Q: What does DD-RSH-CAM give for an iron atom occupying a magnesium lattice site in magnesium palladium platinum oxide MgPdPt2O6 [Cmmm]?
A: The (+/0) defect level above the top of the valence band is 1.23 eV and the (+/0) defect level below the bottom of the conduction band is 1.41 eV.

Q: What does HSE06 give for a nitrogen vacancy in indium aluminum nitride In2AlN3 [Cmc2_1] (site 8b at 0.15 0.18 0.6)?
A: The (3+/2+) defect level above the top of the valence band is 0.37 eV, the (3+/2+) defect level below the bottom of the conduction band is 1.69 eV, the (2+/+) defect level above the top of the valence band is 0.40 eV, the (2+/+) defect level below the bottom of the conduction band is 1.66 eV, the (+/0) defect level above the top of the valence band is 2.04 eV and the (+/0) defect level below the bottom of the conduction band is 0.02 eV.